First-principles data

pristine GaN(10-10), Cl atom (bonded to Ta) of intact adsorbed TaCl5, areal coverage of 1.01 per square nanometer by HSE06 ΔSCF on r2SCAN+rVV10 geometries (remark: not checked against measurements; partly dissociated, with a bond stretched by over 18%) → Cl 2p3/2 chemical shift referenced to gas-phase TaCl5, mean of 5 Cl bonded to Ta -2.72 eV
amorphous In-Ga mixed oxide with a molar In-to-Ga ratio of 1:2, O atom (neighbours Ga at 1.88 Å (which has 4 O), Ga at 1.88 Å (5 O), In at 2.20 Å (5 O); 2.26 Å from the defect) at an O vacancy (charge +2; the missing O was bonded to 2 In and 2 Ga; nearest metals In at 2.0 Å, Ga at 2.3 Å, Ga at 2.4 Å, In at 2.5 Å and In at 3.5 Å) by DFT (r2SCAN) (remark: such values missed their lab check; a learned potential made the glass) → ¹⁷O quadrupole coupling C_Q (eQV_zz/h) 2.94 MHz, quadrupole asymmetry parameter η 0.62
interstitial oxygen near the interface between amorphous HfO2 and the underlying amorphous InGaZnO4, within amorphous InGaZnO4, 4.5 Å off interface 2, attached to 2 O in charge state q = +2, to 1 In and 2 Zn in charge state q = -2 by TASK (remark: one site in one model; not converged with the cell's size; the same calculation in HSE06 missed its lab check) → U_eff (q = +1) 0.88 eV
SiO2 (amorphous, 1.4 free OH/nm²), one impact of a neutral 5 eV F atom, at normal incidence, lateral offsets 0.34 Å from O (0.6 Å down from the top) and 1.46 Å from Si (1.2 Å down from the top), surface at 0 K by r2SCAN molecular dynamics (remark: one trajectory, not a mean; a learned potential made the glass) → maximum depth d_max of F below the topmost host atom (negative above it) 0.15 Å, projectile–H distance of closest approach 1.90 Å, projectile–O distance of closest approach 1.47 Å, projectile–Si distance of closest approach 1.38 Å